r2SCAN with semicore states gives a Zn atom (bonded to 4 O at 1.94 to 2.07 Å) in amorphous oxide with a metal composition of In:Ga:Zn = 1:1:4 (defect-free, melt-quenched sample 1) (remark: such values missed their lab check; a learned potential made the glass) a C_Q (e²qQ/h) of ⁶⁷Zn of -22.7 MHz.
r2SCAN+rVV10 gives the reaction [C4H10N]H* + Ru(EtCp)2 → [C4H10N]Ru(EtCp)* + EtCpH (Ru(EtCp)2 = bis(ethylcyclopentadienyl)ruthenium) at a full inhibitor layer of butylamine (bound by BuNH2 → C4H11N*; 1.7 per nm²), less one molecule per cell, on amorphous Si3N4 with surface densities of 4.3 NH2 and 4.3 NH per nm² (A = 1.16 nm² per cell) (remark: not checked against measurements; from a constrained structure, not a true saddle; its edge-sharing tetrahedra may be unusually reactive; one patch of a glass that a learned potential made; the slab has a lower form) an apparent activation energy relative to the separated reactants of 3.85 eV and an activation barrier from the adsorbed state of 4.89 eV.